formula; space group; system; method; remark; result; observed
CeRu2P2; I4/mmm; neutral Ce vacancy, 25-atom cell; HSE06 hybrid DFT; -; "density of states within about 0.4 eV of the Fermi level 0.288 states/eV per atom; spin polarisation near the Fermi level 0.87 %; net spin moment of the cell 3.656 μB; largest spin moment on one atom 0.945 μB"; -
Cd3Zn5Se4Te4; R3m; As substituting for Se (site 4 of 4), 1 in 12; DFT (PBEsol); doubtful: it relaxed to a cell whose proportions differ from the given one's by over 8%; substitution energy 1.54 eV; -
hexagonal BaPt4Al6; P-6m2; neutral native Al interstitial, 33-atom cell, from the pure elements; r2SCAN+SOC; doubtful: it includes the strain energy of another functional's geometry; defect formation energy 2.18 eV; -
PdAgZn2; Fm-3m; Pt substituting for Pd, 1 in 8; r2SCAN meta-GGA; -; substitution energy -0.16 eV; -
monoclinic LiP; P2_1/c; -; HSEsol; -; calculated smallest direct gap 1.754 eV; -
monoclinic Rb2AuCuTe2; C2/m; (100) face, 8.0 Å film; HISS+SOC; -; calculated band gap 2.29 eV; -
SiGe3S4; C2; -; EV93; -; hole mass (harmonic mean over directions) 0.370 m_e; -
monoclinic Ca3Pd8Au; Cm; neutral Ca vacancy (next to 3 Au, 1 Ca and 12 Pd), 36-atom cell; r2SCAN+SOC; -; density of states within about 0.4 eV of the Fermi level 0.551 states/eV per atom; -
monoclinic CuCd2GaTeS3; Cm; -; HSE06 hybrid DFT; -; volume 24.2 Å³/atom; -
tetragonal NbRuCu; I4mm; (110) face, 9.1 Å film; r2SCAN+D3(BJ)-ATM; -; work function 4.62 eV; -
tetragonal Cs2RuO2Cl4; I4/mmm; (100) face, 14.5 Å film; r2SCAN meta-GGA; -; surface energy 0.10 J/m2; -
tetragonal Ti5Ru3; P4/mmm; (110) face, 4.3 Å film; DFT-LDA; doubtful: it includes the strain energy of another functional's geometry; surface energy 2.61 J/m2; -
cubic K2NbSnO6; Fm-3m; neutral Nb vacancy, 40-atom cell, from the pure elements; DFT (PBEsol); -; defect formation energy 19.26 eV; -
tetragonal Ba8Ca; I4/mmm; (110) face, 9.0 Å film; HISS; doubtful: it includes the strain energy of another functional's geometry; surface energy 0.29 J/m2; -
rhombohedral Ta2NbP3; R32; (10-10) face, 4.9 Å film; DFT (PBEsol); -; surface energy 2.63 J/m2; -
cubic Mg6SiO8; Fm-3m; neutral Mg vacancy, 60-atom cell; r2SCAN meta-GGA; -; "net spin moment of the cell 2 μB; largest spin moment on one atom 0.242 μB"; -
2H-SnS2; P-3m1; sheet, 2 layers; PBEsol+D3(BJ); -; electron affinity 5.25 eV; SnS2 (P-3m1): electron affinity = 4.16 eV (single crystal, 300 K, slight surface contamination, possible band bending, XPS and IPES)
rhombohedral Sc2Mn3Al; R-3m; -; PET-OMat-S (machine-learned potential); -; "elastic constant C44 56.50 GPa; Poisson's ratio (Hill average) 0.290; longitudinal speed of sound in a polycrystal 5.952 km/s; transverse speed of sound in a polycrystal 3.237 km/s; elastic Debye temperature 437.4 K"; -
CrPt12Sn3; P4/mmm; Ir substituting for Pt (site 2 of 5), 1 in 24; DFT (PBEsol); -; "lattice constant a 3.960 Å; lattice constant c 15.95 Å; mean distance from the doped site to its 12 nearest neighbours 2.817 Å; change in volume per atom -0.267 %"; -
tetragonal NbNi; P4/mmm; (110) face, 7.6 Å film; HISS+SOC; -; calculated band gap 0.00 eV; -
orthorhombic Au2Ag; Pnma; -; r2SCAN meta-GGA; -; "lattice constant a 5.866 Å; lattice constant b 4.047 Å; lattice constant c 8.809 Å; density 15.94 g/cm³; mean distance to the nearest neighbour 2.886 Å; shortest distance between two atoms 2.884 Å"; -
monoclinic Au9Sn; C2/m; (010) face, 8.3 Å film; r2SCAN meta-GGA; -; "mean distance to the nearest neighbour 2.870 Å; distance between the film's outermost nuclei 6.814 Å; shortest distance between two atoms 2.847 Å"; -
tetragonal Fe8Sn; I4/mmm; (101) face, 12.9 Å film; DFT (PBEsol); -; "mean distance to the nearest neighbour 2.383 Å; distance between the film's outermost nuclei 12.67 Å; shortest distance between two atoms 2.291 Å"; -
NbW2SnS8; P3m1; neutral W vacancy (site 2 of 2), 36-atom cell; optB88-vdW; -; density of states within about 0.4 eV of the Fermi level 0.272 states/eV per atom; -
RuIrCu; P4/nmm; (001) surface, 10.8 Å film; DFT (PBEsol); -; work function 5.32 eV; -
orthorhombic SnO; Pca2_1; Cu dopant on a Sn site, 1 in 16; HSE06 hybrid DFT; doubtful; calculated widest gap near the Fermi level 1.547 eV; undoped SnO (P4/nmm): band gap = 0.7 eV (indirect, approximate)
monoclinic Pd3Se4; C2/m; -; HSE06 hybrid DFT; -; bulk modulus 75 GPa; -
Ba2CoB2O6; C2/m; (100) surface, 4.2 Å film; MACE-MPA-0 (machine-learned potential); not the ground state; surface energy 0.69 J/m2; -
monoclinic KOsOCl4; C2/m; 2D sheet, 1 layer; r2SCAN+D3(BJ); doubtful; net moment 0.07 μB/atom; -
rhombohedral Y8P3Se4S; R-3m; neutral Y vacancy (next to 2 P, 1 S and 3 Se), 32-atom cell, from the pure elements; vdW-DF-C09; doubtful: it includes the strain energy of another functional's geometry; defect formation energy 2.90 eV; -
MgCd2O3; Cmc21; (100) surface, 15.8 Å film; r2SCAN+D3(BJ); -; surface energy 1.20 J/m2; -
BaPbSr2Hf2S8; Amm2; -; HSE06 hybrid DFT; doubtful; mean electron mass 0.27 m_e; -